Computed values

With r²SCAN, we obtain for SrIrGa (space group P-6m2) a states at the Fermi level of 0.39 per eV per atom.